Simulation summary

Calculations on SnWSSe3 in P3m1 with rev-vdW-DF2 yield a volume per atom of 22.7 Å³ per atom.